InGaPAs [P3m1], (112̄0) slab, 4.1 Å film
functional: HSE06@PBE
calculated E_g: 2.55 eV

Co2PtCu [Pmmm], (110) surface, 8.4 Å film
functional: EAM (force field)
surface energy γ: 2.22 J/m²

MoSe₂, 2D form
functional: optB88-vdW
E_vac − E_CBM: 4.00 eV

HfTiGeSi₃, (100)-oriented film, about 9 Å thick (on the ordered crystal's own axes), with Sn for the outermost Ge
functional: DFT (LDA)
electron work function: 4.30 eV

ordered MoS₁.₅Se₀.₅, 2D form
functional: DFT-HSE06
calculated largest energy gap near the Fermi level: 2.046 eV
calculated E_LUMO − E_HOMO: 2.046 eV

ordered Ga₀.₅Al₀.₅As [P3m1], neutral V_As defect (site 4 of 6), 48-atom cell
functional: DFT-PBEsol
remark: doubtful: the moment doesn't fit the electron count, so bands are partly filled on this k-mesh
cell spin magnetic moment: 0.778 μB
highest spin magnetic moment among all atomic sites: 0.049 μB

Ti3NiSi4 [Pmc21], Ta substituting for Ti (site 3 of 3), 16.7% Ta
functional: DFT-r2SCAN
near-Fermi-level density of states (DOS, window half-width ≈ 0.4 eV): 0.493 states/eV per atom

GaB5P3As3 [P3m1], Zn substituting for B (site 3 of 5), 1 in 15
functional: MACE-MPA-0 (machine-learned potential)
substitution energy E_sub: 1.49 eV